Simulation summary

We ran MACE-MPA-0 (machine-learned potential) on Ba4Pd intermetallic (Pm-3m, #221) and found that its lowest q = 0 optical phonon frequency ν_opt (minus sign if imaginary) is 34.90 cm^-1. When Ta7Ge (tantalum germanide) (Pm-3, #200) is calculated with HSE06, the lowest q = 0 optical phonon frequency ν_opt (minus sign if imaginary) is 91.46 cm^-1.